Calculated properties

Task: estimate the r2SCAN+D3(BJ) result for SnGeSi₂O₈ (space group #143) (at 2 gigapascals).
Answer: average electron effective mass 0.57 m_0

Task: estimate the LDA result for SnSiO₄ (space group #7) ((001) plane strained biaxially by -2%).
Answer: average electron effective mass 0.56 m_0

Q: What does GGA-PBEsol give for Ga₃AlO₆ (space group #8) (+2.25% [100]/[010] shear strain)?
A: The average electron effective mass is 0.27 m_0.

Task: estimate the PBE+D3(BJ) result for Br₂Cl₃F₃ (space group #8) (uniaxial [010] strain of -2.4%) (remark: doubtful).
Answer: average electron effective mass 1.00 m_0

Task: estimate the GFN1-xTB (tight binding) result for TiO₂(B) (space group #12) (uniaxial [010] strain of +2%) (remark: doubtful).
Answer: average electron effective mass 2.57 m_0
In experiments on unstrained TiO2 (anatase, I41/amd), the electron mass is 1 m_e (approximate).

Task: estimate the MS2 result for InGaAl₂AsP₂Sb (space group #6).
Answer: average electron effective mass 0.18 m_0

Q: What does r²SCAN give for NaLaHf₂O₆ (space group #123) (remark: doubtful)?
A: The average electron effective mass is 1.19 m_0.

Q: What does GGA-PBE give for WMoO6 (space group P21) (+2% uniaxial strain along [100]) (remark: doubtful)?
A: The average electron effective mass is 0.43 m_0.

Task: estimate the GGA-PBE result for Al₃PAsSb (space group #156) (remark: doubtful).
Answer: average electron effective mass 0.14 m_0

Task: estimate the mBJ result for wolframite-type MgWO₄ (space group #13).
Answer: average electron effective mass 2.76 m_0

Task: estimate the GGA-PBE result for YLuO₃ (space group #164).
Answer: average electron effective mass 0.84 m_0

Q: What does PBE+D3(BJ) give for W₂Mo₂Se₅Te₃ (space group #156) (+2.4% [11-20]/[1-100] shear strain) (remark: doubtful: the gap is so narrow that the bands may be inverted)?
A: The average electron effective mass is 0.66 m_0.

Q: What does LDA give for BN (space group Fmm2) (-3% uniaxial strain along [010], other dimensions held)?
A: The average electron effective mass is 0.45 m_0.

Task: estimate the r²SCAN result for InAlSb₂ (space group #115).
Answer: average electron effective mass 0.06 m_0

Task: estimate the PW91 result for HfSiC₂ (space group #156) (remark: doubtful).
Answer: average electron effective mass 0.68 m_0

Task: estimate the GGA-PBEsol result for In₂GaAlP₄ (space group #82).
Answer: average electron effective mass 0.12 m_0

Task: estimate the GGA-PBEsol result for LiSi2N3 (space group Cmc21).
Answer: average electron effective mass 0.80 m_0

Task: estimate the mBJ result for B3N2P (space group Imm2) (-0.8% uniaxial strain along [100]).
Answer: average electron effective mass 0.37 m_0

Q: What does r²SCAN give for In₃AlN₄ (space group #8) ((001) plane strained biaxially by +0.75%)?
A: The average electron effective mass is 0.10 m_0.

Q: What does rev-vdW-DF2 give for Ge₄SSe₃ (space group #6) ((001) plane strained biaxially by -1%)?
A: The average electron effective mass is 0.24 m_0.

Q: What does GGA-PBEsol give for cubic CsPbBr₃?
A: The average electron effective mass is 0.19 m_0.

Q: What does GGA-PBEsol give for Cs₂TaNbO₆ (space group #25) (remark: doubtful)?
A: The average electron effective mass is 0.50 m_0.

Task: estimate the LDA result for Ta2Mo2O11 (space group R-3m) (+0.75% uniaxial strain along [11-20]).
Answer: average electron effective mass 0.66 m_0

Task: estimate the GGA-PBE result for W₂TeO₉ (space group #65) (+3% [100]/[001] shear strain) (remark: doubtful).
Answer: average electron effective mass 0.26 m_0

Task: estimate the GGA-PBEsol result for Ga₅ScN₆ (space group #146) (using the Ga₅AlN₆ cell parameters).
Answer: average electron effective mass 0.23 m_0

Task: estimate the LDA result for AgLaO₂ (space group #166) (using the KLaO₂ cell parameters).
Answer: average electron effective mass 0.36 m_0

Task: estimate the GGA-PBE result for Y4GaN5 (space group R-3m).
Answer: average electron effective mass 0.27 m_0

Q: What does PBE+D3(BJ) give for Al₂SeS (space group #187)?
A: The average electron effective mass is 0.81 m_0.

Task: estimate the mBJ result for Cs₂AgInCl₆ double perovskite (uniaxial [111] strain of +2%).
Answer: average electron effective mass 0.40 m_0

Q: What does GGA-PBEsol give for Sn₂Si₃C₅ (space group #160) ((10-10) plane strained biaxially by +2%)?
A: The average electron effective mass is 0.32 m_0.

Task: estimate the rev-vdW-DF2 result for WMo₃SeTe₇ (space group #156) (under biaxial strain of +1.5% in the (0001) plane, other dimensions fixed) (remark: doubtful: the gap is so narrow that the bands may be inverted).
Answer: average electron effective mass 0.46 m_0

Task: estimate the PBE+D3(BJ) result for AlB5N6 (space group Amm2).
Answer: average electron effective mass 0.93 m_0